r²SCAN+rVV10 with HSE06 band edges run on Ni (111)/Ta₂O₅ (111) finished: electron barrier = 1.25 eV
r²SCAN+rVV10 with HSE06 band edges run on P6̄m2 MoP (0001) contact on P31c Si₃N₄ (101̄0) (remark: this method failed a lab check: a barrier's change between two metals on one substrate) finished: electron barrier = 4.13 eV, hole barrier = 2.01 eV